First-principles data

rev-vdW-DF2 run on NH₃* decomposition to NH₂* + H* over Rh(211) in the presence of coadsorbed ethylcyclopentadienyl (EtCp) at 1.7 nm⁻², 1.78 nm² cell finished: d(N–H) at the transition state for the bond being cleaved = 1.40 Å, abs(ν_imag) at the TS, rigid slab = 1240 1/cm, transition-state net Bader charge of the adsorbate = -0.10 e, ZPE difference between transition state and initial state = -0.20 eV
rev-vdW-DF2 run on surface step NH₃* + I* → NH₂* + HI* on the Si/Ti-terminated (0001) face of Ti₅Si₃ (remark: the saddle has no imaginary mode on a rigid slab; the program warned about an electronic state; the barrier may be too low, as DFT didn't follow the whole path; a much lower path may exist) finished: d(N–H) at the transition state for the bond being cleaved = 2.06 Å, H–I distance in the transition state, forming bond = 1.66 Å, transition-state net Bader charge of the adsorbate = -0.71 e, ZPE difference between transition state and initial state = -0.21 eV
rev-vdW-DF2 run on NH₃* dissociation into NH₂* + H* on the Ir(211) surface at an acac coverage of 1.6 nm⁻², 1.82 nm² cell, acac: acetylacetonate (remark: the layer has a lower arrangement that the search missed; counts from the reactant's rearranged layer; the search may have missed a lower arrangement of the layer) finished: d(N–H) at the transition state for the bond being cleaved = 1.41 Å, abs(ν_imag) at the TS, rigid slab = 1142 1/cm, transition-state net Bader charge of the adsorbate = -0.01 e, ZPE difference between transition state and initial state = -0.19 eV